{"formula": "Al0.75Sc0.25N with 6.25% cation-site Hf doping compensated by 2.08% cation-site vacancies in the layered-hexagonal (h-BN-type) phase, layers held planar", "case": "epitaxial constraint: wurtzite-phase (0001), biaxial strain -2%, single quasirandom configuration, Al32Sc12Hf3N48", "xc": "DFT-LDA", "remark": "the same calculation in HSE06 missed its lab check", "calculated band gap (counting any defect levels) [eV]": 1.51}
{"formula": "TMS-functionalized α-cristobalite SiO2(101) with 2.4 O-TMS and 2.4 OH per nm²", "case": "N atom (in a molecule with no bond to the surface; bonded to 2 C and Sn; accepting an H bond from O) of intact adsorbed Sn(NMe2)4, adsorbed at an areal density of 0.61/nm²", "xc": "HSE06 ΔSCF on r2SCAN+rVV10 geometries", "remark": "not checked against measurements; one of several forms of this termination; at best metastable, as a reacted form is lower", "core-level N 1s binding-energy shift (relative to N bonded to 2 C and Sn in gaseous Sn(NMe2)4) [eV]": -0.06}
{"formula": "clean Ta(110) surface", "case": "surface Ta atom (bonded to 10 Ta, and to Cl and Al of the adsorbate; 0.1 Å above the adsorbate-free surface's top heavy atom; one of 2 alike) beside the adsorbed product of the step AlCl3 → AlCl2* + Cl*, adsorbed at an areal density of 0.81/nm²", "xc": "RPBE ΔSCF on r2SCAN+rVV10 geometries", "remark": "its lab check passed, but had no case like this; the product may have lower forms", "core-level Ta 4f7/2 binding energy (from the Fermi level, calibrated to one measured line) [eV]": 22.06, "core-level Ta 4f7/2 binding-energy shift (relative to the substrate's own line) [eV]": 0.49}
{"formula": "ZrO2:(Al,V) in the polar Pca2₁ phase, on 3.12% and 3.12% of cation sites respectively", "case": "zero stress, single Zr30AlVO64 SQS, single domain, axis 1 ∥ long axis, axis 3 ∥ P (fluorite reference)", "xc": "r2SCAN+rVV10", "remark": "not checked against measurements", "elastic constant C11 [GPa]": 312, "elastic constant C22 [GPa]": 367, "elastic constant C33 [GPa]": 373, "elastic constant C23 [GPa]": 124, "elastic constant C13 [GPa]": 95, "elastic constant C12 [GPa]": 120}